Computed values

CdHgTe₂ [P3m1], (112̄0)-oriented surface, film 11.5 angstroms in thickness | DFT-PBEsol | electron affinity (EA) 4.2 eV
W₃MoS₆Se₂ [Cm], sheet, 2 monolayers | PBE+D3(BJ) (remark: doubtful) | electron affinity (EA) 4.5 eV
gadolinium oxyselenide (Gd₂O₂Se) [P3̄m1], (112̄0)-oriented surface, film 3.9 angstroms in thickness | DFT-PBEsol | electron affinity (EA) 2.8 eV
TiSnS₄, (110) film, slab thickness of about 8 Å, indexed in the ordered cell, S atoms nearest the surface replaced with Se | hybrid DFT (HSE06) | electron affinity (EA) 5.2 eV